formula, case, theory, remark, d(Ga–Ge) at the TS (bond formed) [Å], d(Cl–Ge) at the TS (bond formed) [Å], TS bond length of the Ga–Cl bond that is cleaved [Å], lower bound on the imaginary frequency of the transition state [cm⁻¹]
otherwise Cl-covered Ge(001)-2×1, "reaction GaCl3(g) → GaCl2* + Cl* (dissociative adsorption) at the two atoms of one dimer (bare Ge and bare Ge), 2.56 nm² cell", r2SCAN+rVV10, the saddle covers only a later part of the step, 2.44, 2.20, 3.07, 37